Computed values

Au1 Pt9 Rh2 (space group P4/mmm, no. 123) was studied in r²SCAN with spin–orbit coupling, where its anisotropy constant K equals 1.45 MJ/m³, its magnetic anisotropy energy (MAE) equals 0.83 meV per magnetic atom, its anisotropy field equals 9.6 T, its magnetic hardness parameter √(K/(μ₀M_s²)) equals 3.57 and its theoretical limit of the magnetic energy product (BH)_max equals 29 kJ/m³.

CuCoMnO4 (space group P4122) was studied in r²SCAN with spin–orbit coupling, where its anisotropy constant K equals -0.040 MJ/m³ and its magnetic anisotropy energy (MAE) equals -0.017 meV per magnetic atom.

Within r²SCAN with spin–orbit coupling, Ga1 Ni3 V2 (space group Cmmm, no. 65) is found to have an anisotropy constant K of 0.070 MJ/m³, a magnetic anisotropy energy (MAE) of 0.0064 meV per magnetic atom, an anisotropy field of 0.25 T, a magnetic hardness parameter √(K/(μ₀M_s²)) of 0.43 and a theoretical limit of the magnetic energy product (BH)_max of 89 kJ/m³.

Co2 Ge1 Zn1 (space group Fm-3m, no. 225) was studied in r²SCAN with spin–orbit coupling, where its anisotropy constant K equals -0.17 MJ/m³ and its magnetic anisotropy energy (MAE) equals -0.024 meV per magnetic atom.

Ga3 Ni12 Zn1 (space group P4/mmm, no. 123) was studied in r²SCAN with spin–orbit coupling, where its anisotropy constant K equals -0.011 MJ/m³ and its magnetic anisotropy energy (MAE) equals -0.0010 meV per magnetic atom.

Within r²SCAN with spin–orbit coupling, Fe2 Ir1 Ni6 (space group C2/m, no. 12) is found to have an anisotropy constant K of 1.24 MJ/m³, a magnetic anisotropy energy (MAE) of 0.098 meV per magnetic atom, an anisotropy field of 2.5 T, a magnetic hardness parameter √(K/(μ₀M_s²)) of 0.99 and a theoretical limit of the magnetic energy product (BH)_max of 317 kJ/m³.

Fe3 Mn1 Nb2 (space group P63/mmc, no. 194) was studied in r²SCAN with spin–orbit coupling, where its anisotropy constant K equals -1.22 MJ/m³ and its magnetic anisotropy energy (MAE) equals -0.16 meV per magnetic atom.

B1 Fe1 N1 O1 (space group P4/nmm, no. 129) was studied in r²SCAN with spin–orbit coupling, where its anisotropy constant K equals -1.14 MJ/m³ and its magnetic anisotropy energy (MAE) equals -0.24 meV per magnetic atom.

Within r²SCAN with spin–orbit coupling, Cr1 F6 Y1 (space group Fm-3m, no. 225) is found to have an anisotropy constant K of -0.014 MJ/m³ and a magnetic anisotropy energy (MAE) of -0.012 meV per magnetic atom.

LaCo4 (space group I4/mmm) was studied in r²SCAN with spin–orbit coupling, where its anisotropy constant K equals 0.95 MJ/m³, its magnetic anisotropy energy (MAE) equals 0.12 meV per magnetic atom, its anisotropy field equals 2.5 T, its magnetic hardness parameter √(K/(μ₀M_s²)) equals 1.14 and its theoretical limit of the magnetic energy product (BH)_max equals 185 kJ/m³.

Within r²SCAN with spin–orbit coupling, SrSc2Ni9 (space group R-3m) is found to have an anisotropy constant K of -0.23 MJ/m³ and a magnetic anisotropy energy (MAE) of -0.026 meV per magnetic atom.

Within r²SCAN with spin–orbit coupling, Cu4 Mn1 Zn15 (space group P4/mmm, no. 123) is found to have an anisotropy constant K of 0.030 MJ/m³ and a magnetic anisotropy energy (MAE) of 0.049 meV per magnetic atom.

Within r²SCAN with spin–orbit coupling, Cr2Pd9Sb (space group P4/mmm) is found to have an anisotropy constant K of -0.53 MJ/m³ and a magnetic anisotropy energy (MAE) of -0.30 meV per magnetic atom.

Within r²SCAN with spin–orbit coupling, C2 Cr6 N1 (space group P-31m, no. 162) is found to have an anisotropy constant K of 0.16 MJ/m³ and a magnetic anisotropy energy (MAE) of 0.016 meV per magnetic atom.

La2Cr2C2N (space group C2/m) was studied in r²SCAN with spin–orbit coupling, where its anisotropy constant K equals 0.022 MJ/m³ and its magnetic anisotropy energy (MAE) equals 0.0070 meV per magnetic atom.

Within r²SCAN with spin–orbit coupling, Fe1 Pd12 Sb3 (space group P4/mmm, no. 123) is found to have an anisotropy constant K of -0.27 MJ/m³ and a magnetic anisotropy energy (MAE) of -0.43 meV per magnetic atom.